O at the Σ3 (110) twist grain boundary in bcc Mo, interstitial, 1.19 solute atoms per nm²
functional: r2SCAN + Landauer transport
remark: this method missed its lab check on pure metals' clean boundaries; may not be converged
specific resistance added to the clean boundary's: 0.094 fΩ m²
specific resistance: 0.854 fΩ m²
mean electron reflection probability: 49.7 %
Landauer conductance per area: 0.5819 ×10¹⁵ S/m²

NiAl (CsCl structure) Σ3 (111)[1$\bar{1}$0] STGB containing interstitial C, 3.52 solute atoms/nm²
functional: r2SCAN + Landauer transport
remark: this method missed its lab check on pure metals' clean boundaries; may not be converged
specific resistance added to the clean boundary's: 0.092 fΩ m²
specific resistance: 0.791 fΩ m²
mean electron reflection probability: 46.1 %
Landauer conductance per area: 0.5823 ×10¹⁵ S/m²

Mg solute at the Σ13(320)[001] symmetric tilt grain boundary of fcc Cu, taking the place of copper atoms, 1.45 solute atoms per square nanometre
functional: LAK + Landauer transport
remark: the same calculation in r2SCAN missed its lab check on pure metals' clean boundaries; may not be converged
specific resistance added to the clean boundary's: 0.013 fΩ m²
specific resistance: 0.133 fΩ m²
mean electron reflection probability: 13.4 %
Landauer conductance per area: 1.007 ×10¹⁵ S/m²

oxygen interstitial at the Σ75 asymmetric grain boundary (3 $\bar{4}$ 0)/(2 $\bar{1}$1 10) in face-centered cubic rhodium, misorientation angle 52.2°, site at rank 116 of 164 in descending stability according to a machine-learned interatomic potential, solute atoms per area 0.92 nm⁻²
functional: PBEsol + Landauer transport
remark: the same calculation in r2SCAN missed its lab check on pure metals' clean boundaries
specific resistance added to the clean boundary's: 0.037 fΩ m²
specific resistance: 0.460 fΩ m²
mean electron reflection probability (incident from the (3 -4 0) grain): 51.8 %
mean electron reflection probability (incident from the (2 -11 10) grain): 51.3 %
Landauer conductance per area: 1.121 ×10¹⁵ S/m²

Ni at the Σ7 (321)[-111] symmetric tilt grain boundary in bcc W, substituting for W, 2.66 solute atoms per nm²
functional: PBEsol+SOC + Landauer transport
remark: the same calculation in r2SCAN missed its lab check on pure metals' clean boundaries; the solute changed the boundary's structure; may not be converged
specific resistance added to the clean boundary's: 0.27 fΩ m²
specific resistance: 1.55 fΩ m²
mean electron reflection probability: 54.7 %
Landauer conductance per area: 0.3518 ×10¹⁵ S/m²

Ti-decorated (20$\bar{2}$1)[1$\bar{2}$10] symmetric tilt grain boundary in hcp Ru, taking the place of ruthenium atoms, 4.18 solute atoms per square nanometre
functional: PBEsol + Landauer transport
remark: the same calculation in r2SCAN missed its lab check on pure metals' clean boundaries; may not be converged
specific resistance added to the clean boundary's: 0.164 fΩ m²
specific resistance: 0.636 fΩ m²
mean electron reflection probability: 48.7 %
Landauer conductance per area: 0.7662 ×10¹⁵ S/m²

fcc Ir Σ11 (113)[1$\bar{1}$0] symmetric tilt GB with P at the boundary, taking the place of iridium atoms, 8.16 solute atoms per square nanometre
functional: PBEsol+SOC + Landauer transport
remark: the same calculation in r2SCAN missed its lab check on pure metals' clean boundaries; the solute changed the boundary's structure; may not be converged
specific resistance added to the clean boundary's: 0.351 fΩ m²
specific resistance: 0.680 fΩ m²
mean electron reflection probability: 56.9 %
Landauer conductance per area: 0.8367 ×10¹⁵ S/m²

Cu substituting for Ru at the Σ5 (310)[001] symmetric tilt grain boundary in CsCl-type RuAl, 3.55 solute atoms per nm²
functional: LAK + Landauer transport
remark: the same calculation in r2SCAN missed its lab check on pure metals' clean boundaries; the solute hardly binds there; the solute's site lies off the boundary plane; may not be converged
specific resistance added to the clean boundary's: -0.25 fΩ m²
specific resistance: 2.32 fΩ m²
mean electron reflection probability: 75.1 %
Landauer conductance per area: 0.3239 ×10¹⁵ S/m²